r²SCAN+rVV10 run on B1 N3 Zr4 [R3̄m] finished: shear modulus = 151 GPa, Young's modulus = 373 GPa
r²SCAN+rVV10 run on 2H-AgInO₂ finished: shear modulus = 30 GPa, Young's modulus = 85 GPa
r2SCAN meta-GGA run on Ti6AuGa [Pm-3] finished: shear modulus = 74 GPa, Young's modulus = 188 GPa
r2SCAN meta-GGA run on Cu2 In3 Sr3 [Cmcm] finished: shear modulus = 17 GPa, Young's modulus = 43 GPa